{"compound": "an O vacancy near the interface of amorphous ZrO2 on amorphous SiO2", "system": "0.3 Å into the amorphous ZrO2 from interface 1", "method": "DFT-r2SCAN", "remark": "one site in one model; shallow levels aren't counted; a lower structure may be missing", "most stable defect charge state with the Fermi energy at the amorphous ZrO₂ valence-band edge [e]": 2, "stable charge state at the CBM of amorphous ZrO₂ [e]": -1}